Calculated properties

HLE16 run on monoclinic PbS [P2₁/m], pressurized to 3 GPa finished: mean electronic relative permittivity = 7.590, long-wavelength refractive index (mean over directions) = 2.755; vs observed: PbS (rock salt, Fm-3m) at ambient pressure: refractive index 4.1 (300 K); PbS (rock-salt, Fm-3m) at ambient pressure: electronic permittivity 18.4
HLE16 run on tetragonal BrCs₂IO₈ [I4̄m2], biaxial ε∥ = +0.5%, (001) plane finished: mean electronic relative permittivity = 2.160, long-wavelength refractive index (mean over directions) = 1.470, birefringence (extraordinary less ordinary index) = -0.009
EV93 run on CdAsS2Br [C2/m] (remark: doubtful) finished: mean electronic relative permittivity = 7.122, long-wavelength refractive index (mean over directions) = 2.669
PBEsol run on Cu2CaGeSe4 [I-42m] (remark: doubtful) finished: mean electronic relative permittivity = 10.04, long-wavelength refractive index (mean over directions) = 3.169
r2SCAN+D3(BJ)-ATM run on cubic O₈TiZn₆ [Fm3̄m] finished: mean electronic relative permittivity = 4.704, long-wavelength refractive index (mean over directions) = 2.169, birefringence (extraordinary less ordinary index) = 0.000
PBEsol run on monoclinic Al₄AsInPSb₃ [Cm] (remark: doubtful) finished: mean electronic relative permittivity = 12.07, long-wavelength refractive index (mean over directions) = 3.474
PBEsol run on Ti2Pt2GePb [R3m] (remark: doubtful) finished: mean electronic relative permittivity = 21.81, long-wavelength refractive index (mean over directions) = 4.670
PBEsol run on Ba2Sr2Ti2Te3Se5 [P1] finished: mean electronic relative permittivity = 7.112, long-wavelength refractive index (mean over directions) = 2.667